DFT results

indium bromide (InBr₂) (space group No. 52), (001) surface plane, 5.2 Å thick film
functional: HSE06
average nearest-neighbour interatomic distance: 2.635 Å
slab thickness d between the centres of the outermost atoms: 3.918 Å
minimum atomic pair distance r_min: 2.522 Å

Ag6Al (space group R-3), (0001) surface, 11.6 Å film
functional: r²SCAN
average nearest-neighbour interatomic distance: 2.822 Å
slab thickness d between the centres of the outermost atoms: 9.464 Å
minimum atomic pair distance r_min: 2.807 Å